Calculated properties

r2SCAN predicts that CrN (Immm) has an effective hole mass parallel to a of 0.81 m0, a hole mass along the b-axis of 0.81 m0 and a hole effective mass along [001] of 2.5 m0.

r2SCAN+rVV10 predicts that PuCeH2Cl4 (P-6m2) has a mh* (ab plane) of 28 m0.

r2SCAN+rVV10 gives C10H9BrO5 (P-1) a hole effective mass at 12° from the a axis of 5.3 m0, a hole mass mh at 3 degrees from [01−1] of 6.5 m0 and a hole mass mh at 23 degrees from [111] of 14 m0.

r2SCAN gives Li2OsO4 (P-1) an effective mass of holes at 25° to the ac-plane normal of 5.6 m0, a hole mass mh at 14 degrees from [11−1] of 13 m0 and a hole mass mh at 18 degrees from [111] of 46 m0.